Computed values

| formula | space group | case | theory | computed band gap [eV] | lab value |
|---|---|---|---|---|---|
| 2H-SiGe | - | - | GW (G₀W₀@PBE) | 0.86 | Si0.5Ge0.5 (alloy, amorphous): optical gap 1.43 eV (film, hydrogenated a-Si,Ge:H, about 50 at.% Ge, magnetron sputtered, Tauc plot) |
| LiAg | Pm-3m | on the lattice of MgAg | r²SCAN | 0.00 | - |
| rutile GeO2 | P4_2/mnm | at 12 GPa | PBE+D3 | 1.99 | GeO2 (rutile, P42/mnm) at ambient pressure: optical gap 5.35 eV (direct-allowed transition) |
| NbCoSn | F-43m | - | GGA-PBEsol | 1.01 | - |